Simulation summary

The reaction Co(C5H5)(CO)* → Co(C5H5)* + CO* (further dissociation; following CoCp(CO)2 → Co(C5H5)(CO)* + CO*; the grafted Co is bonded to three Ru of the surface) on bare Ru(0001) facet (1.01 nm² surface cell) was studied in RPBE//r2SCAN+rVV10 (remark: not checked against measurements; a structure isn't fully relaxed), where its reaction energy (to the product, at the best site found) equals -0.17 eV.